Computed values

Q: What does ωB97M-V/SMD//B3LYP-D4 with no outer waters give for the aqueous conversion of [Co(C2H8N2)(H2O)4]³⁺ (octahedral, singlet, ligand bound by 2 amine N) to [Co(C2H8N2)(H2O)5]³⁺ (octahedral, quintet, ligand bound by 1 amine N) (balanced by liquid water; ligand, in any protonation state: ethylenediamine) (remark: not checked against measurements)?
A: The standard Gibbs energy change at 25 °C is 48.8 kJ/mol.

Task: estimate the LC-ωPBE-D3(BJ)/SMD//B3LYP-D4 with no outer waters result for the aqueous conversion of [Hg(C2H8N2)(H2O)3]²⁺ (distorted square pyramidal, singlet, ligand bound by 2 amine N) to [Hg(C2H9N2)(OH)]²⁺ (linear, singlet, ligand bound by 1 amine N, protonated at amine N) (balanced by liquid water; ligand, in any protonation state: ethylenediamine) (remark: not checked against measurements).
Answer: standard Gibbs energy change at 25 °C -21.6 kJ/mol

Q: What does ωB97M-V/SMD//B3LYP-D4 with no outer waters give for the aqueous conversion of [Sn(C2H3N3)(OH)(H2O)2]⁺ (distorted seesaw, singlet, ligand bound by 1 ring N, protonated at ring N) to [Sn(C2H3N3)(OH)(H2O)]⁺ (trigonal pyramidal, singlet, ligand bound by 1 ring N, protonated at ring N) (balanced by liquid water; ligand, in any protonation state: 1,2,4-triazole) (remark: not checked against measurements)?
A: The standard Gibbs energy change at 25 °C is -6.9 kJ/mol.

Task: estimate the ωB97M-V/SMD//B3LYP-D4 with 12 explicit outer waters and a learned potential's vibrations result for the aqueous conversion of [Zr(C2H5O2)(OH)3(H2O)] (octahedral, singlet, ligand bound by 1 alcohol O and 1 alcohol OH, protonated at coordinated alcohol O) to [Zr(C2H5O2)(OH)3(H2O)2] (octahedral, singlet, ligand bound by 1 alcohol O, protonated at alcohol O) (balanced by liquid water; ligand, in any protonation state: ethylene glycol) (remark: not checked against measurements; unsure by about 10 kJ/mol).
Answer: standard Gibbs energy change at 25 °C 19.0 kJ/mol

Q: What does ωB97M-V/SMD//B3LYP-D4 with no outer waters give for the aqueous conversion of [TiO(CHO2)(OH)(H2O)3] (distorted octahedral, singlet, ligand bound by 1 carboxyl O) to [TiO(CHO2)(OH)(H2O)2] (square pyramidal, singlet, ligand bound by 1 carboxyl O) (balanced by liquid water; ligand, in any protonation state: formate) (remark: not checked against measurements)?
A: The standard Gibbs energy change at 25 °C is 0.3 kJ/mol.

Q: What does ωB97M-V/SMD//B3LYP-D4 with 12 explicit outer waters and a learned potential's vibrations give for the aqueous conversion of [Hf(C4H3O6)(OH)2(H2O)]⁻ (octahedral, singlet, ligand bound by 1 alcohol O and 2 carboxyl O, protonated at alcohol O) to [Hf(C4H3O6)(OH)2(H2O)2]⁻ (capped trigonal prismatic, singlet, ligand bound by 1 alcohol O and 2 carboxyl O, protonated at alcohol O) (balanced by liquid water; ligand, in any protonation state: L-tartrate) (remark: not checked against measurements; unsure by about 10 kJ/mol)?
A: The standard Gibbs energy change at 25 °C is 15.0 kJ/mol.

Q: What does PBE0-D3(BJ)/SMD//B3LYP-D4 with no outer waters give for the aqueous conversion of [Sb(NH2OH)(OH)3] (seesaw, singlet, ligand bound by 1 amine N, protonated at O on N) to [Sb(NH2O)(OH)2(H2O)] (seesaw, singlet, ligand bound by 1 O on N) (balanced by liquid water; ligand, in any protonation state: hydroxylamine) (remark: not checked against measurements)?
A: The standard Gibbs energy change at 25 °C is 7.4 kJ/mol.

Q: What does ωB97M-V/SMD//B3LYP-D4 with 12 explicit outer waters and a learned potential's vibrations give for the aqueous conversion of [Al(C3H3O4)(H2O)4]²⁺ (octahedral, singlet, ligand bound by 2 carboxyl O, protonated at carboxyl O) to [Al(C3H3O4)(H2O)5]²⁺ (octahedral, singlet, ligand bound by 1 carboxyl O, protonated at carboxyl O) (balanced by liquid water; ligand, in any protonation state: malonate) (remark: not checked against measurements; unsure by about 10 kJ/mol)?
A: The standard Gibbs energy change at 25 °C is 19.0 kJ/mol.

Q: What does r2SCAN-D4/SMD//B3LYP-D4 with no outer waters give for the aqueous conversion of [Cu(C2F3O2)(H2O)5]⁺ (octahedral, doublet, ligand bound by 1 carboxyl O) to [Cu(C2F3O2)(H2O)4]⁺ (square pyramidal, doublet, ligand bound by 1 carboxyl O) (balanced by liquid water; ligand, in any protonation state: trifluoroacetate) (remark: not checked against measurements)?
A: The standard Gibbs energy change at 25 °C is 0.8 kJ/mol.

Task: estimate the r2SCAN-D4/SMD//B3LYP-D4 with no outer waters result for the aqueous conversion of [Zn(C7H6N2)(H2O)5]²⁺ (octahedral, singlet, ligand bound by 1 ring N, protonated at ring N) to [Zn(C7H6N2)(H2O)3]²⁺ (tetrahedral, singlet, ligand bound by 1 ring N, protonated at ring N) (balanced by liquid water; ligand, in any protonation state: benzimidazole) (remark: not checked against measurements).
Answer: standard Gibbs energy change at 25 °C 24.3 kJ/mol

Task: estimate the LC-ωPBE-D3(BJ)/SMD//B3LYP-D4 with no outer waters result for the aqueous conversion of [RuF2(OH)3(H2O)]⁻ (octahedral, triplet) to [RuF2(OH)3]⁻ (trigonal bipyramidal, singlet) (any H2O consumed or released counted as liquid water) (remark: not checked against measurements).
Answer: standard Gibbs energy change at 25 °C 27.4 kJ/mol

Task: estimate the PBE0-D3(BJ)/SMD//B3LYP-D4 with no outer waters result for the aqueous conversion of [Ge(C2O4)(OH)2(H2O)2] (octahedral, singlet, ligand bound by 2 carboxyl O) to [Ge(C2O4)(OH)2(H2O)] (trigonal bipyramidal, singlet, ligand bound by 2 carboxyl O) (balanced by liquid water; ligand, in any protonation state: oxalate) (remark: not checked against measurements).
Answer: standard Gibbs energy change at 25 °C -16.0 kJ/mol